First-principles data

crystal	space group	system	theory	remark	result
MgBaF₄	Cmcm	substitutional gold on the magnesium site, 1 out of 4	DFT-HSE06	-	cell parameter a 4.309 Å; unit-cell parameter b 14.82 Å; c lattice constant 5.849 Å; doped-site bond distance d_avg, averaged over the 6 nearest neighbours 2.293 Å; volumetric strain based on volume per atom 6.590 %
KCl₂	C2/m	(010) surface, 8.7 Å thick film	PBEsol+D3(BJ)	-	calculated Eg^dir 2.260 eV
Ti2NbPd	P4/mmm	-	PET-OMat-S (machine-learned potential)	-	volume 17 A^3/atom
Tl2ReCl6	Fm-3m	-	DFT-HSE06	not the ground state	volume 28 A^3/atom
PdMoW₂	P4/nmm	-	DFT-HSE06	-	calculated band gap Eg 0.0 eV
SrPt4In	F-43m	Al substituting for In, 1 in 4	WC	-	density of states within about 0.4 eV of the Fermi energy 0.473 states/eV per atom
ScKS₂	R-3m	-	DFT-PBEsol	-	heat of formation -1.8 eV atom⁻¹
CuSc₂Ge₂	C2/m	-	rev-vdW-DF2	doubtful: it includes the strain energy of another functional's geometry	heat of formation -0.7 eV atom⁻¹
Zn₂SrBaO₄	Amm2	-	optB88-vdW	-	heat of formation -2.3 eV atom⁻¹
SnGe₅	P6₃mc	-	DFT-r2SCAN	-	calculated HOMO-LUMO gap 0.000 eV
MnHfO₄	P2/c	(010) surface, 15.4 Å thick film	DFT-r2SCAN	not the ground state	E_surf 1.1 J/m²
IrZn2Ge	P63/mmc	-	HISS	-	density of states within about 0.2 eV of the Fermi energy 0.152 states/eV per atom
GeAs₂Te₄	R-3m	substitutional gold on the germanium site, 1 out of 4	r2SCAN+rVV10	-	substitution energy E_sub 0.3 eV
Nb5Mo4Al	P4/mmm	(110) surface, 6.9 Å film	r2SCAN+SOC	doubtful: it includes the strain energy of another functional's geometry	E_surf 2.6 J/m²
Zn₂Cd₃Se₄Te	Imm2	neutral antisite tellurium on the cadmium sublattice (next to 2 Se and 2 Te), 30-atom simulation cell	DFT-r2SCAN	doubtful: the moment doesn't fit the electron count, so bands are partly filled on this k-mesh	net magnetic moment of the simulation cell (spin only) 0.667 Bohr magnetons; largest atomic spin magnetic moment 0.226 Bohr magnetons
AgW	Cmme	(100) surface, 4.7 Å thick film	DFT (LDA)	-	density of states within about 0.2 eV of the Fermi energy 0.697 states/eV per atom